W on Hf's site next to interstitial H in HfZrO4 [Pc] (polar orthorhombic phase, Hf and Zr in alternate (001) planes, charge +1, spin 1, about C1 symmetry, nucleus: H with 1 O at 0.97 Å, 1 W at 2.41 Å and 1 Zr at 2.41 Å, part of the defect, 2.41 Å from the atom with the most spin) was studied in r2SCAN on HSE06 geometries, where its isotropic ¹H hyperfine coupling a equals 5.82 MHz, its axial ¹H hyperfine coupling b (A∥ = a + 2b) equals 4.48 MHz and its net spin on the atom (in its Voronoi cell) equals 0.016 electrons.